Calculated properties

Co(H2PO4)2·2H2O [P21/c] by r2SCAN+U+rVV10 → rms atomic displacement of cobalt per Cartesian direction at 0 K 0.044 Å, rms atomic displacement of hydrogen per Cartesian direction at 0 K 0.130 Å, rms atomic displacement of phosphorus per Cartesian direction at 0 K 0.045 Å, rms atomic displacement of oxygen per Cartesian direction at 0 K 0.066 Å
CsV(SO4)2 [P-3] by r2SCAN+U → rms atomic displacement of cesium per Cartesian direction at 0 K 0.049 Å, rms atomic displacement of vanadium per Cartesian direction at 0 K 0.041 Å, rms atomic displacement of sulfur per Cartesian direction at 0 K 0.043 Å, rms atomic displacement of oxygen per Cartesian direction at 0 K 0.063 Å
Cs2B12H12 [Fm-3] by r2SCAN meta-GGA → rms atomic displacement of cesium per Cartesian direction at 0 K 0.052 Å, rms atomic displacement of boron per Cartesian direction at 0 K 0.068 Å, rms atomic displacement of hydrogen per Cartesian direction at 0 K 0.139 Å
O5 Pb1 Sr4 [No. 79] by r2SCAN meta-GGA → rms atomic displacement of strontium per Cartesian direction at 0 K 0.040 Å, rms atomic displacement of lead per Cartesian direction at 0 K 0.038 Å, rms atomic displacement of oxygen per Cartesian direction at 0 K 0.064 Å
Ba2ZnSb2 [Ibam] by r2SCAN+rVV10 → rms atomic displacement of barium per Cartesian direction at 0 K 0.042 Å, rms atomic displacement of zinc per Cartesian direction at 0 K 0.049 Å, rms atomic displacement of antimony per Cartesian direction at 0 K 0.041 Å
Fe1 O6 Sr2 U1 [No. 14] by r2SCAN+U → rms atomic displacement of strontium per Cartesian direction at 0 K 0.042 Å, rms atomic displacement of iron per Cartesian direction at 0 K 0.042 Å, rms atomic displacement of uranium per Cartesian direction at 0 K 0.026 Å, rms atomic displacement of oxygen per Cartesian direction at 0 K 0.062 Å
Eu2 Li1 O4 Sm1 [No. 62] by r2SCAN meta-GGA → rms atomic displacement of lithium per Cartesian direction at 0 K 0.074 Å, rms atomic displacement of samarium per Cartesian direction at 0 K 0.031 Å, rms atomic displacement of europium per Cartesian direction at 0 K 0.035 Å, rms atomic displacement of oxygen per Cartesian direction at 0 K 0.060 Å
Bi2 Mg2 Zn1 [No. 72] by r2SCAN+rVV10 → rms atomic displacement of magnesium per Cartesian direction at 0 K 0.070 Å, rms atomic displacement of zinc per Cartesian direction at 0 K 0.053 Å, rms atomic displacement of bismuth per Cartesian direction at 0 K 0.039 Å